Calculated properties

m-HfO2, Sc_Hf-Sc_Hf pair, in its lowest form at each charge / DD-r2SCAN (remark: the pair may not be bound; not checked against measurements) / Ω_rel for q = -2 with E_F at the valence-band maximum 3.3 Å^3 / relaxation volume for q = -2, E_F at the CBM 0.8 Å^3 / dE_f/dε_∥ ((001) biaxial strain, tension positive, charge state -2, E_F = E_VBM) -70 meV/% / strain sensitivity of the charged-state formation energy at the VBM, q = -2, uniaxial tensile stress along [100], signed per unit tensile strain -99 meV/%
quartz (SiO2) (P3221), C_O-C_O pair, in its lowest form at each charge / DD-r2SCAN (remark: depends on the cell's size; not checked against measurements) / Ω_rel for q = -1 with E_F at the valence-band maximum -6.7 Å^3 / relaxation volume for q = -1, E_F at the CBM -27.3 Å^3
ZB GaAs, Ta_Ga, in its lowest form at each charge / hybrid DFT (HSE06) / Ω_rel for q = +2 with E_F at the valence-band maximum 12.1 Å^3 / relaxation volume for q = +2, E_F at the CBM 49.6 Å^3 / dE_f/dε_∥ ((001) biaxial strain, tension positive, charge state +2, E_F = E_VBM) -62 meV/% / strain sensitivity of the charged-state formation energy at the VBM, q = +2, uniaxial tensile stress along [110], signed per unit tensile strain -31 meV/%
alpha-Al2O3, Ag_i, in its lowest form at each charge / DD-r2SCAN (remark: not checked against measurements) / Ω_rel for q = +2 with E_F at the valence-band maximum 18.5 Å^3 / relaxation volume for q = +2, E_F at the CBM 34.6 Å^3
wurtzite GaN (P63mc), S_N-Cd_Ga pair, in its lowest form at each charge / HSEsol (remark: not checked against measurements) / Ω_rel for q = +1 with E_F at the valence-band maximum 19.4 Å^3 / relaxation volume for q = +1, E_F at the CBM 25.3 Å^3 / dE_f/dε_∥ ((001) biaxial strain, tension positive, charge state +1, E_F = E_VBM) -359 meV/% / dE_f/dε for uniaxial stress ∥ [100] (ε > 0 in tension, q = +1, E_F = E_VBM, min. over orientations) -141 meV/% / max ∂E_form/∂ε for [100] uniaxial stress, tension positive, maximum taken over orientations, charge state q = +1, ε_F = VBM -106 meV/%
rutile GeO2 (P42/mnm), As on Ge's site next to As on Ge's site, in its lowest form at each charge / DFT (r2SCAN) (remark: not checked against measurements) / V_rel (q = 0) 9.5 Å^3 / slope of the defect formation energy versus biaxial strain in the (001) plane (tensile positive) for charge state 0 -124 meV/% / formation energy change per unit tensile strain under [100] uniaxial stress, defect charge 0 -33 meV/%
zinc-blende ZnS (F-43m), Ag on Zn's site next to a vacancy of Zn, in its lowest form at each charge / DD-r2SCAN (remark: not checked against measurements) / Ω_rel for q = -1 with E_F at the valence-band maximum 1.9 Å^3 / relaxation volume for q = -1, E_F at the CBM -8.0 Å^3 / biaxial strain coefficient of the defect formation energy ((001) plane, tensile positive), lowest value over all orientations, charge state -1, Fermi energy at the valence-band edge -44 meV/% / largest (most positive) strain derivative of the formation energy among defect orientations, (001) biaxial tension, charge state -1, Fermi level at the valence band maximum 65 meV/% / dE_f/dε for uniaxial stress ∥ [110] (ε > 0 in tension, q = -1, E_F = E_VBM, min. over orientations) -35 meV/% / max ∂E_form/∂ε for [110] uniaxial stress, tension positive, maximum taken over orientations, charge state q = -1, ε_F = VBM 78 meV/%
wurtzite AlN (P63mc), Be on Al's site next to Ca on Al's site, in its lowest form at each charge / hybrid DFT (HSE06) (remark: not checked against measurements) / Ω_rel for q = -1 with E_F at the valence-band maximum 7.3 Å^3 / relaxation volume for q = -1, E_F at the CBM 0.3 Å^3 / dE_f/dε_∥ ((001) biaxial strain, tension positive, charge state -1, E_F = E_VBM) -271 meV/% / dE_f/dε for uniaxial stress ∥ [100] (ε > 0 in tension, q = -1, E_F = E_VBM, min. over orientations) -111 meV/% / max ∂E_form/∂ε for [100] uniaxial stress, tension positive, maximum taken over orientations, charge state q = -1, ε_F = VBM -84 meV/%